According to r²SCAN with HSE06 band edges, calcium substituting for silicon in ZrSiO4 (zirconium(IV) silicate) in I4_1/amd, No. 141 (at the chemical-potential limit giving the lowest formation energy, Δμ(Ca) = -5.95 eV, Δμ(Si) = -7.11 eV (elemental references)) (remark: not converged with the cell's size; not checked against measurements) has a defect formation energy at the valence band maximum (q = +3) of 2.85 eV, a defect formation energy at the valence band maximum (q = +2) of 3.70 eV, a defect formation energy at the valence band maximum (q = +1) of 4.72 eV, a defect formation energy at the valence band maximum (q = -2) of 10.70 eV and an energy of defect formation with the Fermi level at the gap centre of 4.25 eV.
According to HSE06, sulfur substituting for oxygen in corundum-type gallium sesquioxide (chemical potentials referenced to the elemental phases) (remark: an unsure finite-size correction; not checked against measurements) has a defect formation energy at the valence band maximum (q = +6) of -6.12 eV.
According to HSE06, the palladium interstitial in magnesium aluminium oxide spinel in Fd-3m, No. 227 (chemical potentials referenced to the elemental phases) (remark: a lower state may be missing; a hybrid suits this metal reservoir poorly; not checked against measurements) has a defect formation energy at the valence band maximum (q = -2) of 20.04 eV.
At the r²SCAN with HSE06 band edges level, boron substituting for selenium in ordered Mg0.25Zn0.75Se in P-43m, No. 215 (ordered alloy, at the chemical-potential limit that minimizes the defect formation energy, μ_B = -0.01 eV and μ_Se = -1.7 eV referenced to the elements) (remark: not checked against measurements) shows a defect formation energy at the valence band maximum (q = +3) of 1.82 eV, a defect formation energy at the valence band maximum (q = +2) of 2.70 eV, a defect formation energy at the valence band maximum (q = +1) of 3.67 eV, a defect formation energy at the valence band maximum (q = -1) of 5.70 eV and a defect formation energy at the valence band maximum (q = -2) of 7.79 eV.
At the r²SCAN with HSE06 band edges level, arsenic substituting for oxygen in rhombohedral yttrium oxide fluoride (at the chemical-potential limit giving the lowest formation energy, Δμ(As) = 0 eV, Δμ(O) = -4.19 eV (elemental references)) (remark: not checked against measurements) shows a defect formation energy at the valence band maximum (q = +3) of -3.81 eV, a defect formation energy at the valence band maximum (q = +2) of -0.40 eV, a defect formation energy at the valence band maximum (q = +1) of 2.19 eV, a defect formation energy at the valence band maximum (q = 0) of 5.36 eV, a defect formation energy at the valence band maximum (q = -1) of 8.74 eV and an energy of defect formation with the Fermi level at the gap centre of 5.36 eV.
At the r²SCAN with HSE06 band edges level, interstitial Mo in Ga3AlP4 in P-43m (an ordered alloy, in the growth that favours it most, with chemical potentials relative to the elements of -0.47 eV for Mo) (remark: a lower state may be missing; not checked against measurements) shows a defect formation energy at the valence band maximum (q = +2) of 2.38 eV, a defect formation energy at the valence band maximum (q = +1) of 2.85 eV, a defect formation energy at the valence band maximum (q = 0) of 3.89 eV and an energy of defect formation with the Fermi level at the gap centre of 3.89 eV.
At the r²SCAN with HSE06 band edges level, calcium substituting for barium in tetragonal barium metatitanate (at the chemical-potential limit giving the lowest formation energy, Δμ(Ca) = -5.34 eV, Δμ(Ba) = -5.14 eV (elemental references)) (remark: the perfect host is probably unstable at 0 K; not checked against measurements) shows a defect formation energy at the valence band maximum (q = +2) of -0.43 eV, a defect formation energy at the valence band maximum (q = 0) of 0.44 eV and an energy of defect formation with the Fermi level at the gap centre of 0.44 eV.
According to r²SCAN with HSE06 band edges, gadolinium substituting for aluminum in ordered AlSb0.125As0.875 in F-43m, No. 216 (ordered alloy, 16e site, 4 As neighbours at a mean 2.48 Å, most favourable growth conditions, Δμ_Gd = -2.36 eV and Δμ_Al = 0 eV relative to the elements) (remark: the guest's 4f shell is frozen; not checked against measurements) has a defect formation energy at the valence band maximum (q = 0) of 1.86 eV and an energy of defect formation with the Fermi level at the gap centre of 1.86 eV.
At the HSE06 level, interstitial Co in Aurivillius-phase SrBi2Ta2O9 in Cmc21 (with the pure elements as reservoirs) (remark: a lower state may be missing; an unsure finite-size correction; a hybrid suits this metal reservoir poorly; not checked against measurements) shows a defect formation energy at the valence band maximum (q = +5) of -7.29 eV.
According to HSE06, sodium substituting for cadmium in ordered Mg0.75Cd0.25Te in P-43m, No. 215 (ordered alloy, chemical potentials referenced to the elemental phases) (remark: not converged with the cell's size; a lower state may be missing; not checked against measurements) has a defect formation energy at the valence band maximum (q = 0) of 1.06 eV.
At the r²SCAN+rVV10 with HSE06 band edges + a hydrogenic model with r²SCAN's band mass level, interstitial Si in alpha-SnO in P4/nmm (in the growth that favours it most, with chemical potentials relative to the elements of -3.29 eV for Si) (remark: an unsure finite-size correction; a lower state may be missing; not checked against measurements) shows a defect formation energy at the valence band maximum (q = +1) of 4.63 eV and a defect formation energy at the valence band maximum (q = 0) of 4.89 eV.
At the r²SCAN with HSE06 band edges level, vanadium (V, which isn't a vacancy) on Hf's site in HfO2 in P42/nmc (in the growth that favours it most, with chemical potentials relative to the elements of -3.78 eV for V and -7.12 eV for Hf) (remark: not converged with the cell's size; not checked against measurements) shows a defect formation energy at the valence band maximum (q = -3) of 14.03 eV.